Computed values

Q: What does GGA-PBEsol give for Ni_6/α-cristobalite SiO2(101), F coverage 4.9 per nm² (unreacted on the surface) (remark: the same calculation in r2SCAN+rVV10 missed its lab check; rests on an intact structure that is metastable against reacting with the surface; the flat form isn't level)?
A: The energy of the heaped or upright form less the flat-lying form is -1.87 eV.

Q: What does r2SCAN+rVV10 give for a cluster of 2 Mo atoms on Si(111) with each top Si atom bonded to one CH3 (unreacted on the surface) (remark: this method missed its lab check; rests on an intact structure that is metastable against reacting with the surface)?
A: The energy of the heaped or upright form less the flat-lying form is 0.08 eV.

Task: estimate the GGA-PBEsol result for Ni2 on θ-TaN(0001) terminated by a full NH layer in place of the next N (unreacted on the surface) (remark: the same calculation in r2SCAN+rVV10 missed its lab check; rests on an intact structure that is metastable against reacting with the surface; an idealized termination).
Answer: energy of the heaped or upright form less the flat-lying form -0.01 eV

Task: estimate the r2SCAN+rVV10 result for a cluster of 6 Pd atoms on Ru(0001) precovered with 0.25 ML of O at hcp sites in a (2×2) pattern (unreacted on the surface) (remark: this method missed its lab check; a larger cell may hold a lower, longer shape; rests on an intact structure that is metastable against reacting with the surface; the slab's magnetism may be an artefact).
Answer: energy of the heaped or upright form less the flat-lying form 0.89 eV

Task: estimate the r2SCAN+rVV10 result for Mo_4 on O-terminated TiN(111), O filling every site of the next N layer (unreacted on the surface) (remark: this method missed its lab check; an idealized termination).
Answer: energy of the heaped or upright form less the flat-lying form 0.56 eV

Task: estimate the GGA-PBEsol result for Rh_2 on hydroxylated α-Al2O3(0001) (15.3 bridging OH nm⁻²) (unreacted on the surface) (remark: the same calculation in r2SCAN+rVV10 missed its lab check).
Answer: energy of the heaped or upright form less the flat-lying form -0.17 eV

Task: estimate the HSE06+D3(BJ)//r2SCAN+rVV10 result for Mo_2/ML-WSe2 (ML = monolayer) (unreacted on the surface) (remark: the same calculation in r2SCAN+rVV10 missed its lab check; rests on an intact structure that is metastable against reacting with the surface).
Answer: energy of the heaped or upright form less the flat-lying form 0.19 eV

Q: What does r2SCAN+rVV10 give for Ni_4 on graphene (unreacted on the surface) (remark: this method missed its lab check)?
A: The energy of the heaped or upright form less the flat-lying form is -0.84 eV.